Computed values

Al_Si⁰ in cubic Mg3Al2Si3O12 [Ia-3d, No. 230] (80-atom cell) was studied in HLE17, where its net spin moment of the cell equals 0.999 μB and its largest spin moment on one atom equals 0.113 μB.
Within MS2, Bi_Te in tetragonal K2TeBr4I2 [I4/m, No. 87] (1 in 4) (remark: doubtful: the moment doesn't fit the electron count, so bands are partly filled on this k-mesh) is found to have a net spin moment of the cell of 0.744 μB and a largest spin moment on one atom of 0.098 μB.
Within r2SCAN, P_S (5-fold site) in monoclinic CsLiMgS2 [C2/m, No. 12] (1 in 12) is found to have a net spin moment of the cell of 1 μB and a largest spin moment on one atom of 0.507 μB.
Fe_Sc in thortveitite-type Sc2Si2O7 (1 in 8) was studied in PBEsol, where its net spin moment of the cell equals 5 μB and its largest spin moment on one atom equals 3.954 μB.
Within MS2, Cr_Ge in monoclinic GeCu2O4 [C2/c, No. 15] (1 in 4) is found to have a net spin moment of the cell of 2 μB and a largest spin moment on one atom of 1.685 μB.
Ge substituting for Se in Ag3NO3Se [R3c] (1 in 4) was studied in r2SCAN (remark: doubtful), where its net spin moment of the cell equals 2 μB and its largest spin moment on one atom equals 0.500 μB.
Within r2SCAN+D3(BJ), Ge_Al in double perovskite Sr2AlNbO6 (1 in 4) (remark: doubtful) is found to have a net spin moment of the cell of 0.333 μB and a largest spin moment on one atom of 0.098 μB.
Within PBEsol+SOC, Rh_Cu in hexagonal beta-CuCNS (5.56% Rh) is found to have a net spin moment of the cell of 1.988 μB, a largest spin moment on one atom of 1.031 μB and a largest orbital moment on one atom, in size of 0.196 μB.